First-principles data

1. ordered Ga0.5In0.5Co3N (P4/mmm, tetragonal): PET-OMat-S (machine-learned potential) bulk modulus 187 GPa
2. ScInO3 (R3c): DFT-HSE06 calculated band gap 4.42 eV
3. Li4NbCu3O8 (C2/m): MACE-MPA-0 (machine-learned potential) volume 10.0 Å³/atom
4. ScLiAg2Cl6 (Fm-3m, cubic), P = 1.5 GPa: DFT-r2SCAN lattice constant a 9.595 Å, density 3.612 g/cm³, mean distance to the nearest neighbour 2.581 Å, shortest distance from Sc to its first shell of neighbours 2.427 Å, longest distance from Sc to its first shell of neighbours 2.427 Å, change in volume -3.788 %